PBE0-D3(BJ)//ωB97X-D3(BJ) run on gas-phase dissociative electron attachment e⁻ + AlMeCl2 → AlCl2 + CH3⁻ (remark: not checked against measurements) finished: thermochemical onset at 0 K = 3.50 eV